DFT results

RPBE on rescaled PBEsol geometries predicts that atomic carbon adsorbed on the (110) surface of NiAl (nickel monoaluminide) (#221) ((5 4 -1) vicinal without reconstruction, 10.5 Å wide terraces separated by steps running along [1-11], C–C spacing 9.9 Å parallel to the steps) (remark: the same calculation in r2SCAN+rVV10 missed its lab check) has an E_terrace − E_step (total energies at the most stable site of each kind, positive if the step is preferred) of -0.09 eV, a change in step energy per unit length on moving C from the terrace to the step of 9 meV/Å, a log₁₀(θ_step/θ_terrace) for the most favorable step and terrace sites in the dilute Boltzmann limit at 25 °C of -1.6, a log₁₀(θ_step/θ_terrace) for the most favorable step and terrace sites in the dilute Boltzmann limit at 200 °C of -1.0 and a log₁₀(θ_step/θ_terrace) for the most favorable step and terrace sites in the dilute Boltzmann limit at 400 °C of -0.7.
RPBE on rescaled PBEsol geometries predicts that the Cu impurity on the (111) surface of Rh (elemental rhodium) (#225) (unreconstructed vicinal (332) surface, close-packed B-type steps (triangular microfacet), terrace width 12.3 Å, one Cu atom per 8.0 Å of step length) (remark: the same calculation in r2SCAN+rVV10 missed its lab check) has an E_terrace − E_step (total energies at the most stable site of each kind, positive if the step is preferred) of 0.20 eV, a change in step energy per unit length on moving Cu from the terrace to the step of -25 meV/Å, a log₁₀(θ_step/θ_terrace) for the most favorable step and terrace sites in the dilute Boltzmann limit at 25 °C of 3.4, a log₁₀(θ_step/θ_terrace) for the most favorable step and terrace sites in the dilute Boltzmann limit at 200 °C of 2.1 and a log₁₀(θ_step/θ_terrace) for the most favorable step and terrace sites in the dilute Boltzmann limit at 400 °C of 1.5.
DFT (PBEsol) predicts that the Sn impurity on the (111) surface of Ir (iridium) (#225) (unreconstructed vicinal (332) surface, close-packed B-type steps (triangular microfacet), terrace width 12.5 Å, one Sn atom per 8.1 Å of step length) (remark: the same calculation in r2SCAN+rVV10 missed its lab check) has an E_terrace − E_step (total energies at the most stable site of each kind, positive if the step is preferred) of 0.82 eV, a change in step energy per unit length on moving Sn from the terrace to the step of -101 meV/Å, a log₁₀(θ_step/θ_terrace) for the most favorable step and terrace sites in the dilute Boltzmann limit at 25 °C of 13.9, a log₁₀(θ_step/θ_terrace) for the most favorable step and terrace sites in the dilute Boltzmann limit at 200 °C of 8.7 and a log₁₀(θ_step/θ_terrace) for the most favorable step and terrace sites in the dilute Boltzmann limit at 400 °C of 6.1.
DFT (PBEsol) gives the solute Pt on the (110) surface of Mo (Im-3m) (unreconstructed, with the step along [1-11], on the vicinal (5 4 -1) surface with terraces 11.5 Å wide, one Pt per 8.1 Å of step) (remark: the same calculation in r2SCAN+rVV10 missed its lab check) an E_terrace − E_step (total energies at the most stable site of each kind, positive if the step is preferred) of 0.21 eV, a change in step energy per unit length on moving Pt from the terrace to the step of -26 meV/Å, a log₁₀(θ_step/θ_terrace) for the most favorable step and terrace sites in the dilute Boltzmann limit at 25 °C of 3.5, a log₁₀(θ_step/θ_terrace) for the most favorable step and terrace sites in the dilute Boltzmann limit at 200 °C of 2.2 and a log₁₀(θ_step/θ_terrace) for the most favorable step and terrace sites in the dilute Boltzmann limit at 400 °C of 1.6.
RPBE on rescaled PBEsol geometries predicts that atomic bromine adsorbed on the (0001) surface of Ru (elemental ruthenium) (#194) (B ledge (close-packed, triangular-microfacet riser) in an alternating A/B step train on the (01-19) vicinal plane, not reconstructed, 10.5 Å mean terrace width, one Br for each 8.1 Å of ledge) (remark: the same calculation in r2SCAN+rVV10 missed its lab check) has an E_terrace − E_step (total energies at the most stable site of each kind, positive if the step is preferred) of 0.23 eV, a change in step energy per unit length on moving Br from the terrace to the step of -28 meV/Å, a log₁₀(θ_step/θ_terrace) for the most favorable step and terrace sites in the dilute Boltzmann limit at 25 °C of 3.8, a log₁₀(θ_step/θ_terrace) for the most favorable step and terrace sites in the dilute Boltzmann limit at 200 °C of 2.4 and a log₁₀(θ_step/θ_terrace) for the most favorable step and terrace sites in the dilute Boltzmann limit at 400 °C of 1.7.